Calculations on the (10-10) surface of Ag5Cu in P-3m1 (12.3 Å film) with PBEsol yield a density of electronic states g(E) within roughly 0.2 eV on either side of the Fermi level of 0.293 states/eV per atom.
With HSE06, we obtain for a zinc-for-aluminum substitution in Sc3AlO in No. 221 (1 in every 8 substituted) a substitution energy of 0.12 eV.
With GAM, we obtain for RbTiSe2 in No. 15 a largest on-site spin moment of 0.928 μB.
With HISS, we obtain for Ti3CAsN in No. 164 a density of electronic states g(E) within roughly 0.4 eV on either side of the Fermi level of 0.256 states/eV per atom.
With PBEsol, we obtain for V6Fe7 in R-3m (remark: doubtful; without LO-TO splitting) a highest-frequency Γ mode without LO–TO splitting of 394 cm⁻¹.
With r²SCAN, we obtain for Al substituting for Mn in MnGa4 in Im-3m (1 in 8) a unit-cell parameter a of 5.614 Å, an average nearest-neighbor distance at the 8-coordinate dopant site of 2.480 Å and a relative change in volume per atom of 2.446 %.
With LDA, we obtain for a (11-20)-oriented TiPo surface in No. 194 (9.3 Å thick film) a work function Φ of 3.80 eV.
Calculations on the (0001) surface plane of copper (Cu) in No. 166 (12.4 Å thick film) with r²SCAN+D3(BJ) yield a γ_surf of 2.15 J m⁻². Experimentally, Cu (Fm-3m) has a mean surface energy of 1.725 J/m² (crystal-vapour).
With HSE06, we obtain for a (0001)-oriented MnNi3 surface in No. 166 (16.2 Å thick film) a magnetic moment of 1.53 Bohr magnetons per atom.
Calculations on an antimony-for-selenium substitution (site 3 of 4) in TiSnS2Se2 in No. 156 (1 in every 16 substituted) with r²SCAN+D3(BJ) yield a unit-cell parameter a of 3.610 Å, a c-axis lattice parameter of 24.36 Å, an average nearest-neighbor distance at the 3-coordinate dopant site of 2.929 Å and a relative change in volume per atom of 0.276 %.
Calculations on MgAs3P in No. 7 with PBEsol yield a volume per atom of 22.1 Å3/atom.
Calculations on a (11-20)-oriented CaSn2Te3 surface in No. 164 (8.9 Å thick film) with r²SCAN yield a γ_surf of 0.32 J m⁻².
Calculations on Ir3RhSn2 in No. 31 with PBEsol yield a density of electronic states g(E) within roughly 0.4 eV on either side of the Fermi level of 0.605 states/eV per atom, an arithmetic mean of the Voigt and Reuss shear moduli of 82.34 GPa, a modulus of elasticity (Hill average) of 221.3 GPa, a ΔE_mix vs. Pnma Rh2Sn and Pnma Ir2Sn of 3.841 meV per atom, a Poisson's ratio (Voigt–Reuss–Hill average) of 0.344 and a longitudinal sound speed in the polycrystalline material of 4.635 km s⁻¹.
With r²SCAN, we obtain for BaRh2Sb in No. 166 a unit-cell parameter a of 4.521 Å, a c-axis lattice parameter of 16.77 Å, a volumetric mass density of 7.803 g cm⁻³, a ⟨dNN⟩ of 2.797 Å and a shortest interatomic distance d_min of 2.649 Å.
With HSE06, we obtain for Sr2BiSbV2O10 in No. 1 a computed band gap of 3.73 eV.
Calculations on Lu substituting for Yb in YbCr2Si2 in I4/mmm (1 in 5) with PBEsol yield a c-axis lattice parameter of 10.78 Å.
Calculations on a neutral tungsten-on-titanium antisite defect in TiW2 in No. 139 (W-rich environment, 27 atoms per supercell) with r²SCAN yield an E_f of -0.41 eV.
With r²SCAN, we obtain for a neutral nickel vacancy defect (next to 5 Fe, 4 Ni and 3 Rh) in Fe4Rh4Ni5 in No. 2 (periodic cell with 26 atoms) a density of electronic states g(E) within roughly 0.4 eV on either side of the Fermi level of 0.722 states/eV per atom, a spin polarisation in the vicinity of the Fermi level of -35.47 %, a net spin magnetisation per cell of 38.25 μB and a largest on-site spin moment of 3.286 μB.
Calculations on a neutral Ir-on-Pt antisite in Mo3IrPtAl3 in R3 (32-atom cell, from the pure elements) with r²SCAN yield an E_f of -0.05 eV.
Calculations on neutral interstitial oxygen in Ru5CuAl6 in No. 71 (periodic cell with 24 atoms) with HSE12s yield a density of electronic states g(E) within roughly 0.4 eV on either side of the Fermi level of 0.248 states/eV per atom.
Calculations on Au4As4Se3S in No. 1 with r²SCAN+D3(BJ) (remark: doubtful: the cell and its end members may not have kept one structure) yield a ΔE_mix vs. Pca21 AuAsS and Pca21 AuAsSe of -1.057 meV per atom.
Calculations on Co3Zn in No. 187 with r²SCAN yield a density of electronic states g(E) within roughly 0.2 eV on either side of the Fermi level of 0.808 states/eV per atom, a mean Fermi speed of 2.854 10⁵ m/s, a spin polarisation in the vicinity of the Fermi level of -64.70 % and a largest on-site spin moment of 1.928 μB.
With HSEsol, we obtain for a neutral copper vacancy defect in Co4Cu in No. 139 (periodic cell with 25 atoms) (remark: doubtful: the cells may be in different spin or electronic states, so their differences needn't come from the stated change) a density of electronic states g(E) within roughly 0.4 eV on either side of the Fermi level of 0.313 states/eV per atom, a spin polarisation in the vicinity of the Fermi level of -36.80 %, a net spin magnetisation per cell of 38.4 μB and a largest on-site spin moment of 2.103 μB.
With rev-vdW-DF2, we obtain for a molybdenum-for-tungsten substitution (site 2 of 2) in Ta2W3C5 in No. 8 (1 in every 9 substituted) a density of electronic states g(E) within roughly 0.4 eV on either side of the Fermi level of 0.504 states/eV per atom.